Simulation summary

Task: estimate the LDA result for the yttrium lutetium nickel antimonide YLu3Ni4Sb4 (#215).
Answer: E_form -0.96 eV/atom

Q: What does LDA give for the scandium aluminum gallium nitride ScAlGaN3 (#156) (remark: doubtful: it includes the strain energy of another functional's geometry)?
A: The E_form is -1.41 eV/atom.